Cu [Im-3m] by GFN1-xTB (tight binding) -> relative energy vs. the I4/mmm polymorph 4.11 meV atom⁻¹
fcc Sn by LDA (remark: doubtful) -> relative energy vs. the I4/mmm polymorph 22.28 meV atom⁻¹
fcc Ca [Fm-3m] by PET-MAD-S 1.6 (machine-learned potential) (remark: doubtful) -> relative energy vs. the I4/mmm polymorph -3.13 meV atom⁻¹
CsAgO (cesium silver oxide) [I4/mmm], started as I-4m2 by LDA -> relative energy vs. the I4/mmm polymorph 0.00 meV atom⁻¹
RbCuO [I4/mmm], started as I4/m by revPBE+D3(BJ) -> relative energy vs. the I4/mmm polymorph 0.00 meV atom⁻¹
Nb2O5 [Pmmn] by GGA-PBE (remark: doubtful: it includes the strain energy of another functional's geometry) -> relative energy vs. the I4/mmm polymorph -100.8 meV atom⁻¹
CsCl-type LiCl by rev-vdW-DF2 -> relative energy vs. the I4/mmm polymorph 214.1 meV atom⁻¹
fluorite SiO<sub>2</sub> by PBE+D3 (remark: doubtful: it includes the strain energy of another functional's geometry) -> relative energy vs. the I4/mmm polymorph 1204 meV atom⁻¹